Computed values

With r2SCAN, we obtain for Al₃Sc (scandium trialuminide) [Pm-3m, cubic] (L12 phase, under P = 4 GPa, tensile loading along [111], remaining stress components relaxed, stress and strain referred to the hydrostatically compressed state) (remark: past the first instability in r2SCAN) a d_min(Al–Al) at peak stress (neighbor pairs of the unstrained lattice) of 2.8 Å, a maximum Al-Al distance at maximum stress among pairs that are neighbors at zero strain of 3.23 Å, a minimum Al–Sc distance at maximum stress among atoms that are neighbors in the unstrained crystal of 2.8 Å and a longest Al-Sc distance at maximum stress among pairs that are neighbours in the undeformed lattice of 3.23 Å.